Formula, Symmetry, System, Functional, Result
LiCrTiO4, Imma, (110) surface, r2SCAN+U, adsorption energy of H on an anion -0.28 eV
In7Te10, R32, interstitial F, "r2SCAN+rVV10, against HSE06's band edges", "defect's donor level, below the conduction-band bottom 0.83 eV; defect's acceptor level, above the valence-band top 0.89 eV; defect's deepest level, from the nearer band edge 0.83 eV"
triclinic CoAl7Si8O28, #1, -, r2SCAN, volume 10.6 Å³/atom
Ba3ScIr2O9, P63/mmc, -, r2SCAN, volume 13.8 Å³/atom